Sc<sub>10</sub>SbAs<sub>7</sub>Se<sub>2</sub> (Pm, no. 6); DFT (PBEsol); volume: 20 Å³ per atom
Y<sub>6</sub>GaAs<sub>2</sub> (10-10) (P-62m, no. 189), d<sub>slab</sub> = 13.6 Å; HSE06 hybrid DFT; calculated band gap: 0.0 eV
Y<sub>3</sub>Pd<sub>2</sub> (P4/mbm, no. 127), Y<sub>i</sub> (q = 0) defect, 30 atoms/cell; HSE12s (remark: doubtful: a label or description may not fit the structure that was computed); density of states within about 0.4 eV of the Fermi level: 0.776 states/eV per atom
La<sub>3</sub>Pd<sub>2</sub>NiSn<sub>3</sub> (10-10) (P-62m, no. 189), d<sub>slab</sub> = 19.7 Å; DFT (PBEsol); surface energy: 1.2 J/m²
Li<sub>2</sub>HfTeO<sub>6</sub> (R3, no. 146), V<sub>Hf</sub> (q = 0) defect, 70 atoms/cell; DSH; calculated gap between filled and empty levels: 2.208 eV; net spin moment of the cell: 4 μB; largest spin moment on one atom: 0.767 μB
Mg<sub>2</sub>CuGa<sub>8</sub> (Cmmm, no. 65), Si<sub>Ga</sub> defect (site 1 of 3), on 1 of 24 sublattice sites; r2SCAN meta-GGA; lattice constant a: 5.825 Å; lattice constant b: 5.841 Å; lattice constant c: 11.14 Å; mean distance from the doped site to its 12 nearest neighbours: 2.920 Å; change in volume per atom: -0.382 %
Ba2GeP2 (P21/c), Sn substituting for Ge, 1 in 8; HSE06 hybrid DFT; calculated widest gap near the Fermi level: 0.965 eV; calculated gap between filled and empty levels: 0.965 eV
Ba<sub>4</sub>LaO<sub>5</sub> (100) (I4, no. 79), d<sub>slab</sub> = 17.1 Å; r2SCAN meta-GGA; calculated band gap: 0.0 eV
CoAuIn (11-20) (P3m1, no. 156), d<sub>slab</sub> = 4.4 Å; vdW-DF-cx; net moment: 0.5 μB per atom
BaRh<sub>3</sub>B<sub>2</sub> (P6/mmm, no. 191), Ni<sub>Rh</sub> defect, on 1 of 18 sublattice sites; r2SCAN meta-GGA; substitution energy: 1.1 eV
PtNi<sub>8</sub> (100) (I4/mmm, no. 139), d<sub>slab</sub> = 7.5 Å; HSEsol (remark: doubtful: it includes the strain energy of another functional's geometry); surface energy: 1.8 J/m²
Zr<sub>2</sub>TiV<sub>3</sub>N<sub>8</sub> (Cm, no. 8); r2SCAN meta-GGA (remark: doubtful: the cell and its end members may not have kept one structure); energy of mixing from ZrTi2N4 and ZrV2N4 in the Cmcm structure: -3.970 meV/atom
Co<sub>4</sub>PtNi<sub>3</sub> (R3m, no. 160); DFT (PBEsol); density of states within about 0.4 eV of the Fermi level: 1.185 states/eV per atom; spin polarisation near the Fermi level: -65.24 %; largest spin moment on one atom: 1.769 μB
V<sub>2</sub>Si<sub>2</sub>O<sub>7</sub> (Fd-3m, no. 227), F<sub>O</sub> defect (next to 4 V), on 1 of 28 sublattice sites; r²SCAN+rVV10; net spin moment of the cell: 17 μB; largest spin moment on one atom: 1.690 μB
KIrS<sub>2</sub> (11-20) (R-3m, no. 166), d<sub>slab</sub> = 5.6 Å; MACE-MPA-0 (machine-learned potential); surface energy: 0.7 J/m²
AgTeF6 (P-31c), O substituting for F, 1 in 24; r2SCAN meta-GGA; density of states within about 0.4 eV of the Fermi level: 0.172 states/eV per atom